* the reaction BH3* + F* → BH2* + HF* on Mo(110) precovered with 10.7 F per nm², 1.12 nm² cell: rev-vdW-DF2 (remark: the layer has a lower arrangement that the search missed; the layer rearranges into a higher form than its reference, and a lower one may exist) r(B···H) of the scissile bond in the transition structure 1.74 Å, H-F bond length in the transition state (forming bond) 1.19 Å, modulus of the imaginary harmonic frequency of the transition structure on a rigid slab 1025 1/cm, net Bader charge on the adsorbate in the activated complex -0.93 e, zero-point energy correction to the forward activation energy -0.12 eV